Computed values

[r2SCAN] O vacancy in low-density a-InGaZnO4 (density 5.24 g/cm³), 168-atom supercell, sample 4, EF at the CBM, referenced to ½O2 (remark: a learned potential made the glass; not checked against measurements): lowest formation energy plus long-range migration barrier (charge +2) = 3.65 eV